Na₃SbSe₂S₂ (space group Fmm2, #42) by DFT-r2SCAN (remark: doubtful: the cell and its end members may not have kept one structure) => ΔH_mix relative to Na₃SbS₄ (I4̄3m) and Na₃SbSe₄ (I4̄3m) -4.735 meV per atom